In5GaSe6, 2D slab by PBE (remark: doubtful: it includes the strain energy of another functional's geometry) -> formation energy per atom -0.50 eV atom⁻¹
AlPS2Se2 in P-4, neutral P vacancy, 24-atom cell by PBE+D3(BJ) -> average outward movement of the atoms coordinating the defect site -0.367 Å, max. displacement of host atoms 0.753 Å
ordered ZrS0.5Se1.5 in Cm, monoclinic, neutral antisite Se on the S sublattice, 36-atom cell, from the pure elements by LDA (remark: doubtful: it includes the strain energy of another functional's geometry) -> formation energy E_f 0.46 eV
GeSb2SeTe3 in R3m, rhombohedral by LDA -> formation energy per atom -0.14 eV atom⁻¹
rhombohedral Bi2Se3 in R-3m, sheet, 1 layer by rSCAN -> CBM depth below vacuum 5.03 eV
Cd5HgS6 in Pm, monoclinic, neutral S vacancy (site 3 of 6), 24-atom cell by MS2 -> calculated widest DOS gap near the Fermi level EF 1.244 eV, calculated E_LUMO − E_HOMO 1.244 eV
Ta2NbVO10 in Pm by PBEsol -> average nearest-neighbor distance around V (CN = 2) 1.672 Å, average nearest-neighbor distance around Nb (CN = 2) 1.837 Å
In2ClBr in Amm2, sheet, 2 layers by vdW-DF-cx -> electron effective mass m* 0.27 m₀